Calculated properties

In4NPAs2 in R3m by hybrid DFT (HSE06) => single-crystal elastic constant C33 138.9 GPa, single-crystal elastic constant C44 27.73 GPa, ν_VRH 0.319, calculated Vickers hardness (empirical relation) 4.341 GPa, polycrystalline P-wave velocity 4.398 km s⁻¹, polycrystalline transverse sound velocity 2.268 km s⁻¹
Li2CdSnTe4 in I-4 by DFT (PBEsol) => single-crystal elastic constant C33 36.43 GPa, single-crystal elastic constant C44 13.57 GPa, maximum phonon frequency at Γ (simulation cell) 329.2 cm^-1, ν_VRH 0.335, polycrystalline P-wave velocity 2.800 km s⁻¹, polycrystalline transverse sound velocity 1.394 km s⁻¹
Ti2CuAl9 in P-3m1 by hybrid DFT (HSE06) => single-crystal elastic constant C33 194.8 GPa, single-crystal elastic constant C44 55.55 GPa, ν_VRH 0.240, polycrystalline P-wave velocity 7.429 km s⁻¹, polycrystalline transverse sound velocity 4.348 km s⁻¹, Debye temperature (elastic) 575.9 K
TaTi2S5Se in P3m1 by rVV10 => single-crystal elastic constant C33 47.38 GPa, single-crystal elastic constant C44 7.80 GPa, ν_VRH 0.289
Hf4SnC2Se in P-6m2 by DFT (PBEsol) => single-crystal elastic constant C33 295.5 GPa, single-crystal elastic constant C44 121.5 GPa, ν_VRH 0.227, polycrystalline P-wave velocity 4.980 km s⁻¹, polycrystalline transverse sound velocity 2.961 km s⁻¹, Debye temperature (elastic) 385.5 K
Pt8Pd in I4/mmm by DFT (PBEsol) => single-crystal elastic constant C33 345.9 GPa, single-crystal elastic constant C44 79.35 GPa, ν_VRH 0.391, polycrystalline P-wave velocity 4.233 km s⁻¹, polycrystalline transverse sound velocity 1.793 km s⁻¹, Debye temperature (elastic) 244.9 K
Sr2BN2I in R-3m by DFT (PBEsol) => single-crystal elastic constant C33 73.06 GPa, single-crystal elastic constant C44 10.52 GPa, ν_VRH 0.342, polycrystalline P-wave velocity 4.051 km s⁻¹, polycrystalline transverse sound velocity 1.984 km s⁻¹, Debye temperature (elastic) 234.4 K
Y3RuZn2 in P4/mmm by DFT (PBEsol) => single-crystal elastic constant C33 100.8 GPa, single-crystal elastic constant C44 42.14 GPa, ν_VRH 0.302, polycrystalline P-wave velocity 4.418 km s⁻¹, polycrystalline transverse sound velocity 2.351 km s⁻¹, Debye temperature (elastic) 284.1 K
BaMgGa3 in I-4m2 by DFT (PBEsol) => single-crystal elastic constant C33 77.85 GPa, single-crystal elastic constant C44 45.53 GPa, ν_VRH 0.218, polycrystalline P-wave velocity 4.139 km s⁻¹, polycrystalline transverse sound velocity 2.486 km s⁻¹, Debye temperature (elastic) 287.8 K
BaLiSn in P6_3/mmc by DFT (r2SCAN) (remark: doubtful: it relaxed to a cell whose proportions differ from the given one's by over 8%) => single-crystal elastic constant C33 22.08 GPa, single-crystal elastic constant C44 10.45 GPa, ν_VRH 0.351, polycrystalline P-wave velocity 2.829 km s⁻¹, polycrystalline transverse sound velocity 1.354 km s⁻¹, Debye temperature (elastic) 140.6 K
NbWS2Te2 in P3m1 by rVV10 => single-crystal elastic constant C33 53.42 GPa, single-crystal elastic constant C44 3.71 GPa, ν_VRH 0.317
NaAgCdSnS4 in I-4 by DFT (PBEsol) => single-crystal elastic constant C33 66.87 GPa, single-crystal elastic constant C44 15.32 GPa, ν_VRH 0.378, polycrystalline P-wave velocity 3.963 km s⁻¹, polycrystalline transverse sound velocity 1.758 km s⁻¹, Debye temperature (elastic) 202.2 K
CaGeF6 in R-3 by DFT (r2SCAN) => single-crystal elastic constant C33 51.07 GPa, single-crystal elastic constant C44 34.79 GPa, ν_VRH -0.001, polycrystalline P-wave velocity 3.295 km s⁻¹, polycrystalline transverse sound velocity 2.331 km s⁻¹, Debye temperature (elastic) 309.8 K
BaLa in P-3m1 by HSE03+SOC => single-crystal elastic constant C33 32.50 GPa, single-crystal elastic constant C44 4.89 GPa, ν_VRH 0.293, polycrystalline P-wave velocity 2.297 km s⁻¹, polycrystalline transverse sound velocity 1.244 km s⁻¹, Debye temperature (elastic) 112.3 K
Ti6Al2C in P-62m by DFT (PBEsol) => single-crystal elastic constant C33 246.2 GPa, single-crystal elastic constant C44 114.5 GPa, ν_VRH 0.222, polycrystalline P-wave velocity 7.809 km s⁻¹, polycrystalline transverse sound velocity 4.668 km s⁻¹, Debye temperature (elastic) 627.2 K
SrCu3Si2 in P6/mmm by DFT (PBEsol) => single-crystal elastic constant C33 205.5 GPa, single-crystal elastic constant C44 58.38 GPa, Drude ħω_p (rms average over x, y and z) 5.645 eV, free-carrier plasma energy in the ab plane 5.179 eV, unscreened plasma frequency along c 6.477 eV, direction-averaged ρλ 11.31 10⁻¹⁶ Ω m²
zirconium germanate in I4_1/amd by DFT (PBEsol) => single-crystal elastic constant C33 435.8 GPa, single-crystal elastic constant C44 86.15 GPa, maximum phonon frequency at Γ (simulation cell) 883.2 cm^-1, ν_VRH 0.319, polycrystalline P-wave velocity 7.696 km s⁻¹, polycrystalline transverse sound velocity 3.968 km s⁻¹
Sc3AlB8 in P6/mmm by DFT (PBEsol) => single-crystal elastic constant C33 401.9 GPa, single-crystal elastic constant C44 153.3 GPa, maximum phonon frequency at Γ (simulation cell) 862.5 cm^-1, alloy formation enthalpy from the P6/mmm parent compounds ScB2 and AlB2 -17.50 meV per atom, ν_VRH 0.147, polycrystalline P-wave velocity 11.13 km s⁻¹
Ca3Ag in P-6m2 by BEEF-vdW => single-crystal elastic constant C33 43.17 GPa, single-crystal elastic constant C44 11.63 GPa, ν_VRH 0.317, polycrystalline P-wave velocity 3.447 km s⁻¹, polycrystalline transverse sound velocity 1.786 km s⁻¹, Debye temperature (elastic) 178.6 K
KBSiS4 in I-4 by DFT (PBEsol) => single-crystal elastic constant C33 50.27 GPa, single-crystal elastic constant C44 4.30 GPa, ν_VRH 0.379
TiTa2Ru5Al2 in P4/mmm by DFT (PBEsol) => single-crystal elastic constant C33 426.8 GPa, single-crystal elastic constant C44 104.2 GPa, ν_VRH 0.284, polycrystalline P-wave velocity 5.967 km s⁻¹, polycrystalline transverse sound velocity 3.277 km s⁻¹, Debye temperature (elastic) 447.4 K
RuCu4Al3 in P3m1 by DFT (PBEsol) => single-crystal elastic constant C33 269.0 GPa, single-crystal elastic constant C44 48.83 GPa, ν_VRH 0.337, polycrystalline P-wave velocity 5.534 km s⁻¹, polycrystalline transverse sound velocity 2.743 km s⁻¹, Debye temperature (elastic) 388.7 K
Ti2Ag2C in R-3m by DFT (PBEsol) => single-crystal elastic constant C33 214.3 GPa, single-crystal elastic constant C44 52.20 GPa, Drude ħω_p (rms average over x, y and z) 2.513 eV, free-carrier plasma energy in the ab plane 2.438 eV, unscreened plasma frequency along c 2.657 eV, direction-averaged ρλ 23.34 10⁻¹⁶ Ω m²
BaCdOTe in P6_3mc by DFT (PBEsol) => single-crystal elastic constant C33 54.01 GPa, single-crystal elastic constant C44 19.39 GPa, ν_VRH 0.310, polycrystalline P-wave velocity 3.401 km s⁻¹, polycrystalline transverse sound velocity 1.785 km s⁻¹, Debye temperature (elastic) 197.2 K
TlCd2BO3BrCl in R3 by Hartree-Fock => single-crystal elastic constant C33 24.79 GPa, single-crystal elastic constant C44 4.37 GPa, ν_VRH 0.329, polycrystalline P-wave velocity 3.092 km s⁻¹, polycrystalline transverse sound velocity 1.561 km s⁻¹, Debye temperature (elastic) 170.6 K
CaTaIr2Al in I-4m2 by HSE12s => single-crystal elastic constant C33 235.8 GPa, single-crystal elastic constant C44 33.35 GPa, ν_VRH 0.367, polycrystalline P-wave velocity 4.329 km s⁻¹, polycrystalline transverse sound velocity 1.981 km s⁻¹, Debye temperature (elastic) 248.6 K
LaSc2NO2 in P-3m1 by hybrid DFT (HSE06) => single-crystal elastic constant C33 302.6 GPa, single-crystal elastic constant C44 125.2 GPa, ν_VRH 0.199, polycrystalline P-wave velocity 7.577 km s⁻¹, polycrystalline transverse sound velocity 4.644 km s⁻¹, Debye temperature (elastic) 652.5 K
CsSnSbBr6 in P312 by DFT (PBEsol) => single-crystal elastic constant C33 8.89 GPa, single-crystal elastic constant C44 4.57 GPa, ν_VRH 0.391, polycrystalline P-wave velocity 1.885 km s⁻¹, polycrystalline transverse sound velocity 0.799 km s⁻¹, Debye temperature (elastic) 77.26 K
ordered Mg0.5Hg0.5S in I-42d by DFT (PBEsol) => single-crystal elastic constant C33 73.77 GPa, single-crystal elastic constant C44 24.90 GPa, ν_VRH 0.370, polycrystalline P-wave velocity 4.008 km s⁻¹, polycrystalline transverse sound velocity 1.823 km s⁻¹, Debye temperature (elastic) 212.5 K
TaNi4Al5 in P4/mmm by DFT (PBEsol) => single-crystal elastic constant C33 219.9 GPa, single-crystal elastic constant C44 127.0 GPa, ν_VRH 0.283, polycrystalline P-wave velocity 6.309 km s⁻¹, polycrystalline transverse sound velocity 3.472 km s⁻¹, Debye temperature (elastic) 494.8 K
Nb5Ru in P4/mmm by DFT (PBEsol) => single-crystal elastic constant C33 326.0 GPa, single-crystal elastic constant C44 50.01 GPa, ν_VRH 0.375, polycrystalline P-wave velocity 5.510 km s⁻¹, polycrystalline transverse sound velocity 2.467 km s⁻¹, Debye temperature (elastic) 323.6 K
TiW6 in R-3m by DFT (PBEsol) => single-crystal elastic constant C33 441.3 GPa, single-crystal elastic constant C44 136.0 GPa, ν_VRH 0.308, polycrystalline P-wave velocity 5.135 km s⁻¹, polycrystalline transverse sound velocity 2.707 km s⁻¹, Debye temperature (elastic) 360.7 K